Calculated properties

Within hybrid DFT (HSE06), C$_{O}$–Si$_{Al}$ in α-Al$_{2}$O$_{3}$ (remark: the host may rearrange around C_O–Si_Al(+7); C_O–Si_Al(+7) may not be converged; C_O(+6) may not be converged) is found to have a complex binding energy (positive means attraction) for C$_{O}^{+6}$ + Si$_{Al}^{+1}$ ⇌ (C$_{O}$-Si$_{Al}$)$^{+7}$ of -2.02 eV.

Ca$_{Zr}$–Ca$_{Zr}$ in monoclinic ZrO$_{2}$ (P2$_{1}$/c) was studied in DFT (r2SCAN) (remark: the host may rearrange around Ca_Zr–Ca_Zr(-2); the host may rearrange around Ca_Zr(0)), where its complex binding energy (positive means attraction) for Ca$_{Zr}^{-2}$ + Ca$_{Zr}^{0}$ ⇌ (Ca$_{Zr}$-Ca$_{Zr}$)$^{-2}$ equals 0.80 eV.

Within DFT (r2SCAN), In$_{Hf}$–Cu$_{i}$ in monoclinic HfO$_{2}$ (remark: the host may rearrange around In_Hf–Cu_i(-2)) is found to have a complex binding energy (positive means attraction) for In$_{Hf}^{-1}$ + Cu$_{i}^{-1}$ ⇌ (In$_{Hf}$-Cu$_{i}$)$^{-2}$ of 0.15 eV.

B$_{C}$–P$_{Si}$ in 3C-SiC (F-43m) was studied in hybrid DFT (HSE06), where its complex binding energy (positive means attraction) for B$_{C}^{0}$ + P$_{Si}^{+1}$ ⇌ (B$_{C}$-P$_{Si}$)$^{+1}$ equals 0.73 eV and its complex binding energy (positive means attraction) for B$_{C}^{-1}$ + P$_{Si}^{+1}$ ⇌ (B$_{C}$-P$_{Si}$)$^{0}$ equals 1.21 eV.